First-principles data

| crystal | case | functional | remark | d_TS(Mo-Cl), breaking bond [Å] | ν_imag of the transition state (magnitude, slab frozen) [cm^-1] | Q_ads^TS (Bader, net) [e] | ΔZPE‡ (forward) [eV] |
|---|---|---|---|---|---|---|---|
| the reaction MoCl5* → MoCl4* + Cl* on Si-terminated Mo3Si(110) precovered with 3.0 N(CH3)2 per nm² | 1.35 nm² cell | rev-vdW-DF2 | the layer rearranges into a higher form than its reference, and a lower one may exist | 3.15 | 69 | -1.58 | -0.01 |